Computed values

Calculations on a neutral Ca atom on Al's site in clean AlN(10-10) (1.23 nm² cell) with r2SCAN+rVV10 yield a Bader atomic charge of Ca in layer 6 of 1.42 e.
Calculations on the point defect Ca_Ce in ceria (CeO2) in #225 with r2SCAN yield a Bader charge of the Ca atom in charge state +1 of 1.59 e and a Bader charge of the Ca atom in charge state -2 of 1.60 e.
Calculations on a top Ca atom (originally bonded to 7 F) carrying 2 HCOO (the surface has 2 F fewer) on CaF2 surface with (111) orientation (1.52 nm² supercell) with r2SCAN+rVV10 yield a Bader atomic charge of Ca of 1.68 e, a total ligand charge from Bader analysis of -1.68 e, a Ca atom outward displacement of 0.06 Å, a shortest Ca–surface bond length of 2.29 Å and a number of unbroken bonds between the Ca atom and the surface of 5.